Computed values

We ran GGA-PBE on Hf$_2$CN (#123) (remark: doubtful: it includes the strain energy of another functional's geometry) and found that its heat of formation is -1.6 eV/atom.
We ran MACE-MPA-0 (machine-learned potential) on FeScInS$_4$ (#74) and found that its heat of formation is -0.9 eV/atom.
When Sc4AlInN6 (Pm) is calculated with GGA-PBEsol, the heat of formation is -1.5 eV/atom.
We ran WC on Cd$_4$Se$_3$Te (#25) and found that its heat of formation is -0.5 eV/atom.
When Hf3TiSi8 (C222) is calculated with optB88-vdW (remark: doubtful: it includes the strain energy of another functional's geometry), the heat of formation is -0.4 eV/atom.
We ran GGA-PBEsol on MgZn$_3$S$_3$Se (#8) and found that its heat of formation is -0.9 eV/atom.
When CdSnO3 (C2/m) is calculated with MACE-MPA-0 (machine-learned potential), the heat of formation is -1.5 eV/atom.
When Zr$_5$CuSn$_3$ (#193) is calculated with GGA-PBE, the heat of formation is -0.5 eV/atom.